First-principles data

- Pt₃Cu₅ (space group Cmmm, #65): EAM (force field) bulk modulus B0 169 GPa
- NbFe₂Si (space group Fm-3m, #225): SevenNet-0 (machine-learned potential) bulk modulus B0 272 GPa
- FePtPd₁₄ (space group Amm2, #38): EAM (force field) bulk modulus B0 195 GPa
- ScHfNi₄Si₂ (space group Amm2, #38): DFT (PBEsol) bulk modulus B0 175 GPa
- Zn₂PbSe₄ (space group I-4, #82): MACE-MPA-0 (machine-learned potential) bulk modulus B0 32 GPa
- IFCl₂ (space group P-1, #2): r2SCAN+D3(BJ) bulk modulus B0 10 GPa
- VPtAl (space group P6₃/mmc, #194), constrained to the MnPtAl lattice: MACE-MPA-0 (machine-learned potential) bulk modulus B0 136 GPa
- SrTaNO₂ (space group P4mm, #99): HISS+SOC bulk modulus B0 153 GPa
- NiOBr (space group Pmmn, #59), constrained to the TiOBr lattice: rVV10 bulk modulus B0 23 GPa
- TaPt₂Al₅ (space group I4/mmm, #139), constrained to the TaNi₂Al₅ lattice: DFT (r2SCAN) bulk modulus B0 243 GPa
- antifluorite Mg2Ge (space group Fm-3m): DFT (r2SCAN) bulk modulus B0 57 GPa; vs measured: bulk modulus = 54.6 GPa (Voigt average from measured stiffnesses)
- RuPd₃Ir₂Si₃ (space group Amm2, #38), constrained to the RuPd₃Ni₂Si₃ lattice: PET-OMat-S (machine-learned potential) bulk modulus B0 310 GPa
- ScAl₃S₄F₄ (space group P3m1, #156): SevenNet-0+D3(BJ) (machine-learned potential) bulk modulus B0 29 GPa
- Heusler MnCo2Si (space group Fm-3m): DFT (PBEsol) bulk modulus B0 245 GPa
- AgInSn (space group F-43m, #216), constrained to the CuInSn lattice: DFT (r2SCAN) bulk modulus B0 125 GPa
- FrK₂AgAu₂Sb₂ (space group C2/m, #12): PET-MAD-S 1.6+D3(BJ) (machine-learned potential) bulk modulus B0 23 GPa